DFT results

Crystal	Symmetry	Theory	Width of the energy range where the principal components of Re ε differ in sign [eV]	avg. Im ε_inter for λ from 800 to 2500 nm
Zr6C3ON2	C2/m, no. 12	r²SCAN	0.00	27